First-principles data

| Compound | Case | Method | Remark | Infrared intensity I_⊥ (per cell, field perpendicular to the surface plane) [km/mol] |
|---|---|---|---|---|
| α-cristobalite SiO2(101) with a single-silanol density of 4.9 nm⁻² | band of the antisymmetric C-H stretch of CH2 bonded to C and N (2 modes per cell) at the reacting site after the step O-SiMe3* + SiH2(NEt2)2 → O-SiH2(NEt2)* + SiMe3(NEt2) (earlier: SiMe3(NMe2) binds at O-H and loses NMe2 as HNMe2), cell area 1.6 nm² | PBEsol | not checked against measurements; the product may have lower forms | 2.0 |